Calculated properties

α-SrCN2 (Pnma), Si incorporated on the N sublattice (Si_N), Wyck. 4c, x/a = 0.42, y/b = 0.25, z/c = 0.32 by r2SCAN with HSE06 band edges → luminescence band width at 300 K for capture of a hole by the defect with charge -1 0.57 eV
F-43m CuCl(110) on Fd-3m Si(110), fit 2 by r2SCAN+rVV10 with dielectric-dependent hybrid r2SCAN band edges (remark: this method missed its lab check) → VBO (CuCl − Si) -0.41 eV
SrIr (Cmcm), 193Ir Mössbauer spectrum by DFT-r2SCAN → iridium quadrupole splitting Δ -0.75 mm/s, V_zz at the Ir nucleus -4.27 ×10²¹ V/m², asymmetry parameter η of the Ir EFG tensor 0.94
Ba2NiRhSi2 (P-4m2) by r2SCAN+SOC → MAE density -0.010 MJ/m³, magnetocrystalline anisotropy (MCA) -0.010 meV per magnetic atom
V3CAs (Cmcm) by DFT-r2SCAN → lowest plasmon energy ħω_pl 21.65 eV, hyperbolic bandwidth 0.00 eV
Rb2LiHg3F12 (R-3) by r2SCAN shifted to the HSE06 gap → calculated E_onset − E_g 1.07 eV, photon energy hν at the 10 per micron onset of direct absorption 3.51 eV, coefficient of direct absorption for 589 nm light 0.00 per μm, ideal solar conversion efficiency of a 0.5 micron thick PV cell without phonon-assisted absorption 1.5 %
double perovskite Ca2CrMoO6 by r2SCAN+U → hole effective mass along [010] 1.8 mₑ, m*_h,a 4.8 mₑ
Y3TaO7 (C2221), W incorporated on the Ta sublattice (W_Ta) by r2SCAN with HSE06 band edges (remark: further charges may be stable) → E_ZPL (hole capture, initial charge 0) 3.51 eV, Franck-Condon shift d_FC for capture of a hole by a center of charge 0 1.04 eV, mean phonon energy ħω for hole capture at q = 0 75 meV, lower limit on the Huang–Rhys factor for hole capture by a center of charge 0 13.8, crossing-point barrier for nonradiative multiphonon hole capture by the center in charge state 0 1.46 eV, emission maximum assuming radiative hole capture by a center of charge 0 2.47 eV
GdIr2 (Fd-3m) by DFT-r2SCAN → V_zz at the Ir nucleus -22.7 ×10²¹ V/m², asymmetry parameter η of the Ir EFG tensor 0.00, Ir quadrupolar coupling constant C_Q (absolute value) 447 MHz, maximum iridium nuclear quadrupole resonance (NQR) frequency 224 MHz
Rb2Cu2TiS4 (P42/mcm), r²SCAN-relaxed geometry by G0W0 from r2SCAN, plus r2SCAN's shift by spin-orbit coupling → calculated smallest direct gap 3.23 eV
monoclinic ZnSiO3 (100) with a rhombohedral NaNO3 (0001) overlayer by r2SCAN+rVV10 with HSE06 band edges → VBO (NaNO3 − ZnSiO3) -0.55 eV, CBO (NaNO3 − ZnSiO3) -0.97 eV
Yb2MnH6 (Fm-3m) by DFT-r2SCAN → ⟨q_Bader⟩(Yb) 1.63 e, ⟨q_Bader⟩(Mn) 0.32 e, ⟨q_Bader⟩(H) -0.59 e